Computed values

α-cristobalite SiO2(101) slab with 4.9 single Si–OH groups per square nanometer of surface, reaction O-SiH2I* + N2O → O-SiHI(OH)* + N2 (oxidant's insertion; following O-H* + SiH2I2 → O-SiH2I* + HI; the grafted Si is bonded to one O of the surface), cell area 1.63 nm²; HSE06-D3(BJ)//r²SCAN+rVV10 with a ωB97M-V cluster correction (remark: not checked against measurements); E(TS) − E(adsorbed reactants) 2.05 eV; TS energy relative to isolated reactants 1.75 eV; transition-state energy relative to the adsorbed products 6.61 eV; overall ΔE‡ including the desorption step (greatest rise from any state to any that follows it) 2.05 eV
Ge(111):H with one H bonded to each outermost Ge, reaction Ge-H* + InMe3 → Ge-InMe2* + CH4 (ligand exchange on a hydrogen-ended surface), 1.25 nm² supercell; r²SCAN+rVV10 (remark: not checked against measurements); surface reaction barrier from the adsorbed reactant, E_act 0.89 eV; ETS relative to separated reactants 0.46 eV; barrier for the back reaction of the adsorbed products 2.09 eV; Ea,overall incl. desorption (largest energy increase from any state to a later one) 0.89 eV
Si(111), with one OH on each top Si atom, reaction O-H* + InMe3 → O-InMe2* + CH4 (first ligand exchange), cell area 1.15 nm²; r²SCAN+rVV10 (remark: this method missed its lab check on barriers); E(TS) − E(adsorbed reactants) 0.61 eV; TS energy relative to isolated reactants -0.23 eV; transition-state energy relative to the adsorbed products 1.57 eV; overall ΔE‡ including the desorption step (greatest rise from any state to any that follows it) 0.61 eV